With GGA-PBE, we obtain for a (100)-oriented surface of tetragonal NaYBi intermetallic in I4/mmm (d_slab = 4.5 Å) a surface formation energy of 0.7 J/m^2.
With HSE06@PBE, we obtain for the (010) surface of SiO2 in Pna21 (10.6 Å film) an ionization potential of 9.4 eV. When SiO2 (amorphous) is measured, the ionisation energy is 9.4 eV.
Calculations on hexagonal dihafnium sulfide in P63/mmc with GGA-PBEsol yield a density of states within about 0.2 eV of the Fermi energy of 0.420 states/eV per atom.
With GGA-PBEsol, we obtain for Ge2Se3S in P1 a theoretical density of 4.087 g/cm^3, an average nearest-neighbour interatomic distance of 2.312 angstrom, a cell parameter a of 6.991 angstrom, a cell length b of 7.093 angstrom, a unit-cell parameter c of 12.17 angstrom and a Se–neighbour distance averaged over the 2 closest atoms of 2.374 angstrom.
With GGA-PBE, we obtain for a (100)-oriented surface of orthorhombic manganese gallium silicide Mn2GaSi in Pmn21 (d_slab = 5.8 Å) a spin polarization around the Fermi energy of -56.16 % and a maximum site-projected spin moment of 3.192 μ_B.
Calculations on a (11-20)-oriented surface of hexagonal WSiC2 in P63mc (d_slab = 7.7 Å) with GGA-PBEsol yield an average nearest-neighbour interatomic distance of 1.893 angstrom, a film thickness (nucleus to nucleus) of 6.383 angstrom and a minimum atomic pair distance r_min of 1.806 angstrom.
With GGA-PBE, we obtain for a (11-20)-oriented surface of zirconium sulfocarbide MAX phase (d_slab = 3.4 Å) a surface formation energy of 1.7 J/m^2.
With PET-OMat-S (machine-learned potential), we obtain for an In atom occupying an Al lattice site in cubic aluminium antimonide in F-43m (sublattice concentration 1/16) an energy of substitution of 0.2 eV.